When HfVO3 [R3c] is calculated with r²SCAN+U, the shear modulus G is 77 GPa and the Young's modulus is 203 GPa.
When the calcium vanadium oxide CaVO2 [No. 166] is calculated with r²SCAN+U, the shear modulus G is 98 GPa and the Young's modulus is 240 GPa.
When Ca2MgO3 [P-3m1] is calculated with r²SCAN, the shear modulus G is 83 GPa and the Young's modulus is 205 GPa.
When the magnesium cobalt palladium antimonide Mg4Co2Pd5Sb4 [No. 111] is calculated with r²SCAN, the shear modulus G is 34 GPa and the Young's modulus is 91 GPa.
When the thallium cobalt fluoride TlCoF5 [No. 15] is calculated with r²SCAN+U, the shear modulus G is 25 GPa and the Young's modulus is 68 GPa.
Experimentally, Y2O3 (Ia-3) has a shear modulus of 67 GPa and a Young's modulus of 173 GPa (cubic). When cubic Y2O3 is calculated with r²SCAN, the shear modulus G is 66 GPa and the Young's modulus is 173 GPa.
We ran r²SCAN+rVV10 on Rb2HgP [R-3m] and found that its shear modulus G is 9 GPa and its Young's modulus is 23 GPa.
When the Nb-Mn compound Nb2Mn [No. 65] is calculated with r²SCAN, the shear modulus G is 86 GPa and the Young's modulus is 217 GPa.
When L10 FePd is calculated with r²SCAN, the shear modulus G is 73 GPa and the Young's modulus is 193 GPa.
We ran r²SCAN+rVV10 on RbTl2Fe3O6 [P21] and found that its shear modulus G is 15 GPa and its Young's modulus is 40 GPa.
When the gallium aluminum arsenide Ga2AlAs3 [No. 9] is calculated with r²SCAN, the shear modulus G is 47 GPa and the Young's modulus is 116 GPa.
We ran r²SCAN on Cs2TiSe3 [Cmcm] and found that its shear modulus G is 10 GPa and its Young's modulus is 27 GPa.
When CuCo3O4 [R-3m] is calculated with r²SCAN+U, the shear modulus G is 46 GPa and the Young's modulus is 126 GPa.
We ran PBEsol on the Ti-Mn-Zn-Al compound Ti2MnZnAl4 [No. 123] and found that its shear modulus G is 83 GPa and its Young's modulus is 200 GPa.
When Rb3Cu2Br3Cl6 [No. 167] is calculated with r²SCAN, the shear modulus G is 6 GPa and the Young's modulus is 15 GPa.
When SrHfF6 [Fm-3m] is calculated with r²SCAN, the shear modulus G is 19 GPa and the Young's modulus is 51 GPa.